Calculated properties

- HfZr2Co6Sn3 intermetallic (space group Immm): PBEsol bulk modulus B 176 GPa